Computed values

- Li9SrPd3 [#12], compare: elements: RPBE RPBE equilibrium volume 18.94 Å³/atom, RPBE enthalpy of formation ΔH_f at 0 K -0.285 eV/atom